| Compound | System | Functional | Remark | Initial-state O 1s binding-energy shift (relative to its element's mean in the defect-free film) [eV] | Initial-state O 1s binding-energy shift (relative to the same atom without the defect) [eV] |
|---|---|---|---|---|---|
| a-InGaZnO4 at a low density of 5.53 g/cm³ | O atom (bonded to 1 In, 1 Ga and 1 Zn; 3.28 Å from the defect) at an O vacancy holding one H (charge +1; as H on metal; the missing O was bonded to 3 In and 1 Ga; nearest metals Ga at 1.9 Å, In at 2.3 Å, In at 2.4 Å, In at 2.5 Å and In at 3.0 Å) | r²SCAN | not checked against measurements; a learned potential made the glass; without the cell's charged background, about 0.2 eV higher per unit of positive charge; with the core hole its sign may differ | -0.26 | 0.16 |